- InAlAs₂ (space group Pna2₁, No. 33): the Wannier-Mott model (on r2SCAN's masses and permittivity) binding energy of the exciton by the Wannier-Mott model 0.009 eV, radius of the exciton by the Wannier-Mott model 82.5 Å